First-principles data

At the r2SCAN level, Fe2 Sb3 in R-3c shows a mean density of states in a window of roughly ±0.2 eV centred on E_F of 0.681 states/eV per atom, a spin polarization near the Fermi level of -33.01 % and a largest single-site spin moment (m_max) of 1.609 μ_B.